## TaNi2/ZnO(10-10)
r2SCAN with HSE06 band edges results
remark: this method failed its lab check
electron injection barrier: -0.14 eV
hole injection barrier: 2.64 eV

## V3Sn(100) deposited on Ag2BaGeS4(001)
r2SCAN+rVV10 with HSE06 band edges results
remark: this method failed a lab check: a barrier's change between two metals on one substrate
electron injection barrier: 0.88 eV
hole injection barrier: 0.75 eV

## PtSi/InGaAs2(110)
r2SCAN with HSE06 band edges results
remark: this method failed a lab check: a barrier's change between two contacts on one III–V crystal; this method failed a lab check: a barrier's change between two nitrides or other such compounds on Si or Ge
electron injection barrier: -0.05 eV
hole injection barrier: 0.56 eV

## W5Si3(110) deposited on CsBr(110)
r2SCAN+rVV10 with HSE06 band edges results
remark: this method failed a lab check: a barrier's change between two metals on one substrate
electron injection barrier: 1.74 eV
hole injection barrier: 3.83 eV

## Pd(001) on LiTaO3(10−10) (lithium niobate structure)
r2SCAN+rVV10 with HSE06 band edges results
electron injection barrier: 2.04 eV

## La5Si3/Si(111), with O segregated at the interface
r2SCAN with HSE06 band edges results
remark: this method failed its lab check
electron injection barrier: 0.50 eV
hole injection barrier: 0.62 eV

## CoSi2/Si(100), with Al segregated at the interface
r2SCAN with HSE06 band edges results
remark: this method failed its lab check
electron injection barrier: 0.56 eV
hole injection barrier: 0.56 eV

## MoC(10-10) deposited on ZnSe(100)
r2SCAN+rVV10 with HSE06 band edges results
remark: this method failed a lab check: a barrier's change between two metals on one substrate
electron injection barrier: 0.82 eV
hole injection barrier: 1.53 eV

## Al(111) deposited on Si(111)
r2SCAN+rVV10 with HSE06 band edges results
remark: this method failed a lab check: a barrier's change between two metals on one substrate
electron injection barrier: 0.50 eV
hole injection barrier: 0.62 eV
experiment: Al on Si: Schottky barrier for electrons = 0.72 eV (n-type, typical value), Schottky barrier for holes = 0.58 eV (300 K)

## NiS(02-21) deposited on Ca3PN(110)
r2SCAN+rVV10 with HSE06 band edges results
remark: this method failed a lab check: a barrier's change between two metals on one substrate
electron injection barrier: 1.62 eV
hole injection barrier: 0.00 eV

## Mo(111) deposited on CeO2(111)
r2SCAN+rVV10 with HSE06 band edges results
remark: this method failed a lab check: a barrier's change between two metals on one substrate
electron injection barrier: 0.74 eV
hole injection barrier: 2.74 eV

## Bi3Se4(0001) deposited on SiGe(110)
r2SCAN+rVV10 with HSE06 band edges results
remark: this method failed a lab check: a barrier's change between two metals on one substrate
electron injection barrier: 0.80 eV
hole injection barrier: 0.20 eV

## Cmcm FeAl6(111) on P41212 SiO2(001)
r2SCAN+rVV10 with HSE06 band edges results
remark: this method failed a lab check: a barrier's change between two metals on one substrate
electron injection barrier: 2.64 eV
hole injection barrier: 4.92 eV

## amorphous Si0.6P0.4O2.2 on GaN
r2SCAN with hybrid band edges results
remark: a learned potential made the glass; this method failed a lab check: barrier for electrons
conduction-edge offset (Si0.6P0.4O2.2 minus GaN): 4.145 eV

## VPt3/AlGaAs2(110)
r2SCAN with HSE06 band edges results
remark: this method failed its lab check
electron injection barrier: 0.72 eV
hole injection barrier: 1.01 eV

## Ho/α-Ga2O3(11-20)
r2SCAN with HSE06 band edges results
remark: this method failed its lab check; 4f levels left out
electron injection barrier: 0.65 eV
hole injection barrier: 3.97 eV

## CoZn13/InAlAs2(001)
r2SCAN with HSE06 band edges results
remark: this method failed its lab check
electron injection barrier: 0.55 eV
hole injection barrier: 0.81 eV

## AuCu/Ge(100)
r2SCAN with HSE06 band edges results
remark: this method failed its lab check
electron injection barrier: 0.63 eV
hole injection barrier: 0.03 eV

## Ti2Pd/O-terminated diamond(100)
r2SCAN with HSE06 band edges results
remark: this method failed its lab check
electron injection barrier: 2.95 eV
hole injection barrier: 2.35 eV

## ErPt2/4H-SiC(000-1)
r2SCAN with HSE06 band edges results
remark: this method failed its lab check; 4f levels left out
electron injection barrier: 1.16 eV
hole injection barrier: 1.97 eV

## Ni(111) coating on Ca-ended orthorhombic perovskite-type CaTiO3(010)
r2SCAN+rVV10 with HSE06 band edges results
electron injection barrier: 1.00 eV

## TaN/GaAs(110)
r2SCAN with HSE06 band edges results
remark: this method failed a lab check: a barrier's change between two contacts on one III–V crystal; this method failed a lab check: a barrier's change between two nitrides or other such compounds on Si or Ge
electron injection barrier: 0.76 eV
hole injection barrier: 0.47 eV

## TiSi2(010) (Fddd) deposited on ThOTe(001)
r2SCAN+rVV10 with HSE06 band edges results
remark: this method failed a lab check: a barrier's change between two metals on one substrate
electron injection barrier: -0.21 eV
hole injection barrier: 0.76 eV

## Ru2Si on diamond(001)
r2SCAN with HSE06 band edges results
remark: this method failed its lab check
electron injection barrier: 4.53 eV
hole injection barrier: 0.76 eV

## Pd on CdS(10-10)
r2SCAN with HSE06 band edges results
remark: this method failed a lab check: a barrier's change between two contacts on one III–V crystal; this method failed a lab check: a barrier's change between two nitrides or other such compounds on Si or Ge
electron injection barrier: 0.47 eV
hole injection barrier: 1.69 eV
experiment: Pd on CdS: Schottky barrier for electrons = 0.62 eV (298 K, chemically prepared surface, photoresponse)

## WGe2/BeTe(110)
r2SCAN with HSE06 band edges results
remark: this method failed a lab check: a barrier's change between two contacts on one III–V crystal; this method failed a lab check: a barrier's change between two nitrides or other such compounds on Si or Ge
electron injection barrier: 1.74 eV
hole injection barrier: 0.67 eV

## TaAs2(20-1) deposited on Ga2AsP(100) [zincblende (110)]
r2SCAN+rVV10 with HSE06 band edges results
remark: this method failed a lab check: a barrier's change between two metals on one substrate
electron injection barrier: 0.91 eV
hole injection barrier: 0.85 eV

## YIn3/diamond(100)
r2SCAN with HSE06 band edges results
remark: this method failed its lab check
electron injection barrier: 4.17 eV
hole injection barrier: 1.12 eV

## Ni3Ge(100) deposited on triclinic HfZrO4(001) [baddeleyite (001)]
r2SCAN+rVV10 with HSE06 band edges results
remark: this method failed a lab check: a barrier's change between two metals on one substrate
electron injection barrier: 1.71 eV
hole injection barrier: 3.65 eV

## Rh2Sb/GaN(000-1)
r2SCAN with HSE06 band edges results
remark: this method failed its lab check
electron injection barrier: 0.54 eV
hole injection barrier: 2.61 eV

## monolayer GaSe on Cr(110)
r2SCAN+rVV10 with HSE06 band edges results
remark: this method failed a lab check: a barrier's change between two contacts, against spectra
electron injection barrier: 0.925 eV
hole injection barrier: 2.063 eV

## Ti2AlN/Cd2SeTe(001)
r2SCAN with HSE06 band edges results
remark: this method failed a lab check: a barrier's change between two contacts on one III–V crystal; this method failed a lab check: a barrier's change between two nitrides or other such compounds on Si or Ge
electron injection barrier: -0.24 eV
hole injection barrier: 1.34 eV